DFT results

Calculations on one N atom captured by the Ni monovacancy in cubic Ni₃Al (trinickel aluminide) [Pm3̄m] (N in 5-fold Ni coordination) with RPBE on rescaled r²SCAN geometries (remark: not checked against measurements; run without spin, though r2SCAN would give the crystal moments) yield a ZPE-uncorrected E_bind(N_i–vacancy) with attraction taken as positive of 0.36 eV and a trapping energy of interstitial nitrogen at the vacancy (positive if trapping is favourable, including r2SCAN zero-point energy) of 0.37 eV.